Calculated properties

Task: estimate the r2SCAN result for O3PdSr [No. 194] (on the lattice of BaPdO3).
Answer: reciprocal of the direction-averaged inverse hole effective mass 2.293 m₀

Q: What does r2SCAN give for rhombohedral Ba2BiO6Ta (remark: doubtful)?
A: The reciprocal of the direction-averaged inverse hole effective mass is 0.403 m₀.

Q: What does HLE16 give for BrI6Rb [No. 166]?
A: The reciprocal of the direction-averaged inverse hole effective mass is 2.334 m₀.

Task: estimate the PBEsol result for KO2Y [No. 194] (remark: doubtful).
Answer: reciprocal of the direction-averaged inverse hole effective mass 1.402 m₀

Task: estimate the vdW-DF-cx result for BaCl3Rb [No. 127] (remark: doubtful).
Answer: reciprocal of the direction-averaged inverse hole effective mass 2.540 m₀

Task: estimate the AM05 result for BaBr2O6 [No. 15] (remark: doubtful).
Answer: reciprocal of the direction-averaged inverse hole effective mass 3.613 m₀

Task: estimate the PBEsol result for Al2Se3 [No. 33] (+1.6% uniaxial strain along [100]).
Answer: reciprocal of the direction-averaged inverse hole effective mass 0.305 m₀, E_strained − E_unstrained 1.522 meV/atom and uniaxial tensile stress (negative in compression) 1.452 GPa

Q: What does AM05 give for HKNaP [No. 156]?
A: The reciprocal of the direction-averaged inverse hole effective mass is 1.018 m₀, the Voigt–Reuss–Hill shear modulus is 8.61 GPa, the isotropic Young's modulus in the Voigt–Reuss–Hill (VRH) scheme is 22.10 GPa, the c11 is 43.06 GPa and the c12 is 17.95 GPa.